First-principles data

Task: estimate the HSE06 on r2SCAN geometries result for a Ga atom (bonded to 4 O at 1.83 to 1.88 Å) in amorphous InGaZnO4 of low density (5.53 g/cm³) (defect-free, quenched sample 5) (remark: such values missed their lab check; a learned potential made the glass).
Answer: C_Q(⁷¹Ga) 14.1 MHz